crystal	space group	system	method	remark	Hf–As distance for the 3 nearest As atoms among the neighbors of Hf and of its initial site [Å]	longitudinal force constant between Hf and each of the 3 nearest As atoms neighboring it or its starting site [eV/Å²]	Hf–B distance for the 3 nearest B atoms among the neighbors of Hf and of its initial site [Å]	longitudinal force constant between Hf and each of the 3 nearest B atoms neighboring it or its starting site [eV/Å²]	interatomic distance between Hf and the 4th nearest of the arsenic atoms neighboring it or its starting position [Å]	Hf–As stretching force constant for the 4th nearest As among the neighbors of Hf and of its initial site [eV/Å²]
cubic BAs	F$\bar{4}$3m, No. 216	point defect Hf$_{B}$, charge +1, Hf relaxed off the site	DFT (PBEsol)	from a small supercell, whose images affect the defect strongly	2.41	15.7	2.61	2.0	2.91	1.9